crystal, case, method, remark, result
"hydroxylated monoclinic HfO2(-111), with 2.3 terminal OH and 2.3 bridging OH per nm²", "reaction O-H* + SiH2(NHtBu)2 → O-SiH2(NHtBu)* + tBuNH2 (first ligand exchange), 1.31 nm² cell", HSE06-D3(BJ)//r²SCAN+rVV10, r2SCAN+rVV10 missed its lab check on barriers; the saddle may be that of another motion, ΔE_TS (vs. separated reactants) -1.22 eV; reverse activation barrier from an intermediate 0.25 eV
compacted SiO2 glass, "reaction Si-O + NH3 → Si-NH2 + H-O of one molecule with one Si-O bond, lowest obtained in a survey of bonds of the same type", rev-vdW-DF2 on r²SCAN+rVV10 geometries, "barely checked against measurements; the glass is a bond-switching model; probably about 0.2 eV too low, to judge by coupled cluster on molecules", transition-state energy relative to the gas-phase molecule and pristine glass 0.41 eV
Si32C16O48H32 supercell representing OSG (SiCOH) with one CH2 bridge per three oxygen bridges, "reaction Si-C + HBr → Si-Br + H-C of one molecule with one Si-C bond, for one 1.87 Å Si–C bond selected for low transition-state energy, attacked Si coordinated by 2 O and 2 C, leaving C by 2 H and 2 Si, at 109°, 110° and 111° to the breaking bond", r²SCAN on r²SCAN+rVV10 geometries, "barely checked against measurements; the glass is a bond-switching model; probably about 0.2 eV too low, to judge by coupled cluster on molecules; the highest of 2 saddles", transition-state energy relative to the gas-phase molecule and pristine glass 1.17 eV; reaction barrier measured from the molecule's most stable state beside the bond 1.39 eV
hydrogenated amorphous silicon (a-Si:H) containing 10% hydrogen (H12Si108 supercell), "reaction Si-Si + HCl → Si-Cl + H-Si of one molecule with one Si-Si bond, one site selected for a low TS, d(Si–Si) = 2.33 Å, neighbors: 4 Si (attacked atom), 4 Si (leaving atom), angles to the bond at the leaving atom = 89°, 111°, 134°", r²SCAN on r²SCAN+rVV10 geometries, "barely checked against measurements; a learned potential made the glass; other bonds change too; some cells of the glass have a lower form; probably about 0.2 eV too low, to judge by coupled cluster on molecules", transition-state energy relative to the gas-phase molecule and pristine glass 0.50 eV
silicon-rich hydrogenated amorphous silicon nitride (SiN:H) with 13% H (modelled as Si52N56H16), "reaction Si-H + HCl → Si-Cl + H2 of one molecule with one Si-H bond, at one 1.48 Å bond picked as typical, with the attacked Si bonded to 1 H and 3 N, and the leaving H to 1 Si", PBE0-D3(BJ) on r²SCAN+rVV10 geometries, "barely checked against measurements; the glass is a bond-switching model; probably about 0.2 eV too low, to judge by coupled cluster on molecules", transition-state energy relative to the gas-phase molecule and pristine glass 1.32 eV; reaction barrier measured from the molecule's most stable state beside the bond 1.82 eV
H-terminated Si(111) with one H per top-layer Si atom, "etch step (*Si)GeCl3 + Cl(g) → *Si• + GeCl4(g) (Cl• breaking the last Ge-Si back bond, from the Ge side), lateral cell area of 1.15 nm²", r²SCAN+rVV10, this method missed its lab check on barriers; semilocal DFT tends to lower or remove radicals' barriers; without the halogen atom's spin-orbit coupling, ΔE_TS (relative to the separated reactants) -0.08 eV
amorphous phase of TeO2, "reaction Te-O + NH3 → Te-NH2 + H-O of one molecule with one Te-O bond, attack on the Te of an TeO4 unit at one 1.95 Å bond chosen for a low saddle point, leaving O shared by 2 Te with a bridging angle of 134°", r²SCAN on r²SCAN+rVV10 geometries, "barely checked against measurements; a learned potential made the glass; probably about 0.2 eV too low, to judge by coupled cluster on molecules; leaves out any barrier to the bond's final parting", transition-state energy relative to the gas-phase molecule and pristine glass 0.91 eV; reaction barrier measured from the molecule's most stable state beside the bond 0.57 eV
amorphous phase of As2Se3, "reaction Se-Se + H2O → Se-OH + H-Se of one molecule with one Se-Se bond, lowest obtained in a survey of bonds of the same type", rev-vdW-DF2 on r²SCAN+rVV10 geometries, "barely checked against measurements; a learned potential made the glass; probably about 0.2 eV too low, to judge by coupled cluster on molecules", transition-state energy relative to the gas-phase molecule and pristine glass 1.08 eV